Simulation summary

We ran PBE on Ge<sub>11</sub>Sn (P3m1, #156) and found that its bulk modulus is 56 GPa.
We ran PBE+D3(BJ) on InGa<sub>3</sub>SeS<sub>3</sub> (P3m1, #156) and found that its bulk modulus is 32 GPa.